Computed values

Sr₂BrCl₂I in P6̄m2, no. 187 was studied in DFT (LDA) (remark: doubtful: the cell and its end members may not have kept one structure), where its mixing energy relative to Sr₂Br₃I and Sr₂Cl₃I in the P6̄m2 structure equals -2.531 meV per atom.